rev-vdW-DF2 predicts that CdHgBi2As2 (Pm) (remark: doubtful: it includes the strain energy of another functional's geometry) has an energy of mixing ΔE_mix (reference states: HgBiAs and CdBiAs, both in space group P3m1) of 3.567 meV atom⁻¹.

r2SCAN+D3(BJ) predicts that WHfS4 (P-6m2) has a lattice parameter along the a axis of 3.339 angstrom, a cell parameter along the c axis of 12.35 angstrom, a mass per unit volume of 6.833 g/cm3 and an average distance from each atom to its closest neighbor of 2.476 angstrom.

SevenNet-l3i5+D3(BJ) (machine-learned potential) predicts that BiRhI6 (C2) (-2.25% uniaxial strain along [100], other dimensions held) (remark: without LO-TO splitting) has a maximum zone-center phonon frequency (no LO-TO splitting) of 166 1/cm.

r2SCAN predicts that CsAg2I3 (Immm) has an enthalpy of formation of -0.92 eV/atom.

PBEsol gives RbCdGaBr6 (P312) (same cell size and shape as RbCdInBr6) an εs of 8.5.

RPA@r2SCAN gives RbNa5H6 (P-62m) (remark: doubtful: the cell and its end members may not have kept one structure) an energy of mixing ΔE_mix (reference states: NaH and RbH, both in space group P63/mmc) of 37.16 meV atom⁻¹.

PET-OMat-S (machine-learned potential) predicts that L21 MnCo2Ti (same cell size and shape as MnCo2Sn) has a lowest zone-centre optic mode frequency (negative when imaginary) of 183.7 1/cm.

HSE06 predicts that NaBiTi2O6 (Pmm2) has an enthalpy of formation of -2.52 eV/atom.